Task: estimate the PBE+D3(BJ) result for monoclinic CaMgCl4 (C2/m) (+1% uniaxial strain along [010]).
Answer: lattice constant a 13.34 Å, lattice constant b 3.874 Å, lattice constant c 6.690 Å, density 2.286 g/cm³, mean distance to the nearest neighbour 2.554 Å and shortest distance from Cl to its first shell of neighbours 2.490 Å